Calculated properties

Q: What does r²SCAN give for the neutral Zr vacancy (V_Zr) (8-fold site) in ordered Zr0.75Ti0.25O2 (space group I-42m, tetragonal) (24-site supercell)?
A: The mean outward shift of the defect site's first shell of neighbours is 0.208 Å and the largest shift of a host atom is 0.474 Å.

Q: What does r²SCAN give for a neutral V-on-Mo antisite (next to 1 V and 7 W) in VW5Mo6 (space group Immm) (24-atom cell)?
A: The mean outward shift of the defect site's first shell of neighbours is -0.013 Å and the largest shift of a host atom is 0.015 Å.

Task: estimate the r²SCAN result for a neutral Sb antisite on the Pb site (Sb_Pb) (next to 3 Sb) in ordered KPbAs0.5Sb0.5 (space group P3m1, trigonal) (24-site supercell).
Answer: mean outward shift of the defect site's first shell of neighbours 0.023 Å and largest shift of a host atom 0.112 Å

Task: estimate the r²SCAN result for a neutral Ag antisite on the Au site (Ag_Au) in Ag1 Au4 Mg2 Zn1 (space group P4/mmm, tetragonal) (32-site supercell).
Answer: mean outward shift of the defect site's first shell of neighbours 0.004 Å and largest shift of a host atom 0.060 Å

Q: What does r²SCAN give for a neutral Pd vacancy (next to 8 Pd, 2 Pt and 2 V) in VPt2Pd6 (space group Fmmm) (27-atom cell)?
A: The mean outward shift of the defect site's first shell of neighbours is -0.051 Å and the largest shift of a host atom is 0.157 Å.

Q: What does r²SCAN give for a neutral Se antisite on the Ga site (Se_Ga) in Ga1 Se1 Zr1 (space group P4/nmm, tetragonal) (24-site supercell)?
A: The mean outward shift of the defect site's first shell of neighbours is 0.080 Å and the largest shift of a host atom is 0.080 Å.

Q: What does r²SCAN give for a neutral Cu-on-S antisite in KCuS (space group P63/mmc) (24-atom cell)?
A: The mean outward shift of the defect site's first shell of neighbours is 0.117 Å and the largest shift of a host atom is 0.117 Å.

Q: What does r²SCAN give for the neutral Pd vacancy (V_Pd) (next to 2 Al, 6 Au and 5 Pd) in Al1 Au5 Pd6 (space group Immm, orthorhombic) (24-site supercell)?
A: The mean outward shift of the defect site's first shell of neighbours is -0.039 Å and the largest shift of a host atom is 0.203 Å.

Q: What does r²SCAN give for the neutral N vacancy (V_N) (next to 3 Sc and 1 Sn) in N4 Sc2 Sn1 Zn1 (space group Pm, monoclinic) (32-site supercell)?
A: The mean outward shift of the defect site's first shell of neighbours is -0.031 Å and the largest shift of a host atom is 0.165 Å.

Q: What does r²SCAN give for the neutral W vacancy (V_W) in Mo5 Nb1 W2 (space group I4/mmm, tetragonal) (32-site supercell)?
A: The mean outward shift of the defect site's first shell of neighbours is -0.012 Å and the largest shift of a host atom is 0.028 Å.

Task: estimate the r²SCAN result for a neutral P vacancy (9-fold site) in Sc3Ni4P4 (space group C2/m) (33-atom cell).
Answer: mean outward shift of the defect site's first shell of neighbours 0.027 Å and largest shift of a host atom 0.221 Å

Task: estimate the r²SCAN result for a neutral Y antisite on the Sc site (Y_Sc) (site 2 of 2) in Al2 N6 Sc3 Y1 (space group P2/m, monoclinic) (24-site supercell).
Answer: mean outward shift of the defect site's first shell of neighbours 0.072 Å and largest shift of a host atom 0.092 Å